DFT results

crystal, symmetry, system, theory, remark, PAW-sphere p spin population of the atom [electrons]
alpha-aluminum oxide, R-3c, "nickel atom occupying an aluminum lattice site, charge 0, spin 1/2, about C1 symmetry, nucleus: O with 3 Al at 1.85 to 1.96 Å and 1 Ni at 1.98 Å, 1.98 Å from the atom with the most spin", HSE06, -, 0.034
HfO2, Pca21, "Ti on Hf's site next to interstitial O, charge +1, spin 1/2, about C1 symmetry, nucleus: O with 3 Hf at 2.06 to 2.14 Å, 2.59 Å from the atom with the most spin", HSE06, this charge is never the stable one; the electron may be partly the host's own, 0.018